First-principles data

## amorphous form of InGaZnO₄, O atom (bonded to 1 In, 1 Ga and 1 Zn; to 1 In, 1 Ga and 2 Zn without the defect; 3.62 Å from the defect) at interstitial H (charge -1; as a hydroxyl; nearest metals Zn at 2.4 Å, Ga at 2.5 Å, Ga at 2.5 Å, In at 2.7 Å and Zn at 3.2 Å)
r²SCAN results
remark: not checked against measurements; a learned potential made the glass; metals trap two of the electrons, and in HSE06 such forms are almost never as stable as charge +1; includes a lasting rearrangement of the glass; without the cell's charged background, about 0.2 eV higher per unit of positive charge; with the core hole its sign may differ
initial-state O 1s binding-energy shift (relative to its element's mean in the defect-free film): -0.12 eV
initial-state O 1s binding-energy shift (relative to the same atom without the defect): -0.27 eV